- Tc$_{2}$Nd$_{2}$O$_{7}$ in Fd$\bar{3}$m: r²SCAN (remark: without LO-TO splitting) highest Γ-point phonon frequency 708 cm-1
- IrCdSr$_{3}$O$_{6}$ in R$\bar{3}$c: r²SCAN linear strain along a (%) per 1% increase in volume 0.37, axial strain ε$_{c}$ (%) at a volume strain of 1% 0.27